First-principles data

Ag3In2 [C2/m]; r2SCAN; a 8.396 angstrom; unit-cell parameter b 5.789 angstrom; lattice constant c 4.659 angstrom; theoretical density 8.890 g/cm^3; average nearest-neighbor distance ⟨d_NN⟩ 2.796 angstrom; lattice parameter β (conventional cell) 114.1 deg
Ba2FeTaO6 (barium iron tantalate) [P4/mmm], P4/mmm atomic arrangement with 33% mixed pairs; r2SCAN; a 4.027 angstrom; lattice constant c 8.314 angstrom; theoretical density 7.481 g/cm^3; average nearest-neighbor distance ⟨d_NN⟩ 2.148 angstrom
NbMoS4 [R3m], at 1.5 GPa; r2SCAN+D3(BJ); a 3.238 angstrom; lattice constant c 35.44 angstrom; theoretical density 4.910 g/cm^3; average nearest-neighbor distance ⟨d_NN⟩ 2.429 angstrom; minimum first-shell coordination distance d_min of S 2.411 angstrom; maximum distance from S to its first-shell neighbors 2.448 angstrom
FeCo4Ni8 [C2/m], at 4 GPa; PBEsol; a 7.747 angstrom; unit-cell parameter b 3.438 angstrom; lattice constant c 10.07 angstrom; theoretical density 9.458 g/cm^3; average nearest-neighbor distance ⟨d_NN⟩ 2.423 angstrom; minimum first-shell coordination distance d_min of Fe 2.436 angstrom